At the PBE0-1/3 level, MgSeO (P2_13, no. 198) shows a computed band gap of 3.89 eV.
According to WC, Mg2TeF2 (I4/mmm) has a computed band gap of 0.00 eV.
At the SCAN level, RbBa2SbO (P4/mmm, no. 123) (at the lattice parameters of KBa2SbO) shows a computed band gap of 0.53 eV.
At the DFT-HSE06 level, HfZrV2Ge2 (I4mm, no. 107) (at the lattice parameters of HfZrNb2Ge2) shows a computed band gap of 0.00 eV.
At the DFT-r2SCAN level, Hf2TiRu3Fe3Pb3 (Imm2) shows a computed band gap of 0.00 eV.
At the DFT-r2SCAN level, Cd3Zn2Se2Te3 (Imm2, no. 44) ((010) in-plane biaxial strain of +2%) shows a computed band gap of 0.94 eV.
According to r2SCAN0, CaHgI2 (R-3m, no. 166) ((11-20) in-plane biaxial strain of +3%) has a computed band gap of 5.17 eV.
According to B1WC, KLiRbIrH6 (F-43m, no. 216) has a computed band gap of 4.84 eV.
At the DFT-HSE06 level, Ba2IrZnO6 (Fm-3m, no. 225) (remark: not the ground state) shows a computed band gap of 1.55 eV.
According to DFT-HSE06, Ba4SrO5 (I4/m, no. 87) ([110]–[001] shear strain: +3.38%) has a computed band gap of 3.49 eV.
According to GW (G0W0 from HSE06), AgCuMgSnTe4 (I-4, no. 82) has a computed band gap of 0.89 eV.
At the r2SCAN+D3(BJ) level, Rb2MgI3Cl (Immm, no. 71) shows a computed band gap of 3.95 eV.